Computed values

At the HSE level, Sn replacing Zn (Sn_Zn) in ZnO (charge +1, spin 1/2, about C3v symmetry, nucleus: Zn with 4 O at 1.95 to 2.04 Å, 3.31 Å from the atom with the most spin, mean of 3 alike) (remark: probably depends on the cell's size; the isotropic part lacks core polarization) shows a smallest-magnitude principal value of the ⁶⁷Zn hyperfine tensor of 16.4 MHz, a zinc-67 hyperfine interaction along the principal axis of intermediate coupling strength of 16.4 MHz and a ⁶⁷Zn principal hyperfine coupling constant (largest in magnitude) of 17.2 MHz.